[r2SCAN+rVV10] CdS (space group Cmcm): ρ_calc = 5.556 g/cm^3, nearest-neighbor distance averaged over all atoms = 2.664 Å, a-axis length = 3.713 Å, unit cell dimension b = 12.28 Å, c = 3.789 Å, Cd-site bond length averaged over the 5 nearest neighbours = 2.666 Å [expt.: CdS (wurtzite, P63mc): density = 4.83 g/cm³]
[r2SCAN] Na₂O (space group I4₁/amd): ρ_calc = 2.260 g/cm^3, nearest-neighbor distance averaged over all atoms = 2.235 Å, a-axis length = 7.522 Å, c = 3.219 Å, Na-site bond length averaged over the 2 nearest neighbours = 2.235 Å [expt.: Na2O (fluorite, Fm-3m): density = 2.39 g/cm³ (X-ray)]
[r2SCAN] InGa₄Sb₂As₃ (space group Imm2): ρ_calc = 5.450 g/cm^3, nearest-neighbor distance averaged over all atoms = 2.548 Å, a-axis length = 4.196 Å, unit cell dimension b = 4.207 Å, c = 29.75 Å, Sb-site bond length averaged over the 4 nearest neighbours = 2.659 Å
[HSE06] Ba₂PbMoO₆ (space group C2/m): ρ_calc = 7.009 g/cm^3, nearest-neighbor distance averaged over all atoms = 2.123 Å, a-axis length = 10.41 Å, unit cell dimension b = 6.023 Å, c = 6.175 Å, β (conventional cell) = 124.5 degrees
[r2SCAN] Ta₅WRu₆ (space group Immm): ρ_calc = 15.05 g/cm^3, nearest-neighbor distance averaged over all atoms = 2.644 Å, a-axis length = 4.290 Å, unit cell dimension b = 6.931 Å, c = 12.57 Å, Ru-site bond length averaged over the 8 nearest neighbours = 2.752 Å
[r2SCAN] BeHg4S5 (space group R3m): ρ_calc = 6.826 g/cm^3, nearest-neighbor distance averaged over all atoms = 2.395 Å, a-axis length = 4.017 Å, c = 50.74 Å, Hg-site bond length averaged over the 4 nearest neighbours = 2.543 Å
[r2SCAN] RuNiSi (space group P4/nmm): ρ_calc = 8.502 g/cm^3, nearest-neighbor distance averaged over all atoms = 2.341 Å, a-axis length = 3.484 Å, c = 6.046 Å, Ru-site bond length averaged over the 13 nearest neighbours = 2.746 Å
[r2SCAN] Ru₉O₁₀ (space group P1̄): ρ_calc = 8.478 g/cm^3, nearest-neighbor distance averaged over all atoms = 1.990 Å, a-axis length = 5.331 Å, unit cell dimension b = 5.495 Å, c = 7.758 Å, Ru-site bond length averaged over the 6 nearest neighbours = 2.221 Å
[PBEsol] Zn₂Gd (space group Fd3̄m), +1% uniaxial strain along [110]: ρ_calc = 8.584 g/cm^3, nearest-neighbor distance averaged over all atoms = 2.848 Å, shortest Zn–neighbor distance in the first coordination shell = 2.691 Å, largest Zn–ligand distance in the first coordination shell = 2.723 Å, ⟨ε_⊥⟩ = -0.252 %
[r2SCAN] Ti₆PtAl₂ (space group P6̄2m): ρ_calc = 5.887 g/cm^3, nearest-neighbor distance averaged over all atoms = 2.681 Å, a-axis length = 7.513 Å, c = 3.094 Å, mean radius of the first coordination shell around the titanium site = 2.931 Å
[PBEsol] Sn4ZnTe5 (space group I4): ρ_calc = 6.678 g/cm^3, nearest-neighbor distance averaged over all atoms = 2.922 Å, a-axis length = 9.688 Å, c = 6.243 Å, Zn-site bond length averaged over the 6 nearest neighbours = 2.971 Å
[rev-vdW-DF2] In₂SnF₄ (space group I4/mmm): ρ_calc = 5.301 g/cm^3, nearest-neighbor distance averaged over all atoms = 2.482 Å, a-axis length = 4.091 Å, c = 15.88 Å, Sn-site bond length averaged over the 8 nearest neighbours = 2.523 Å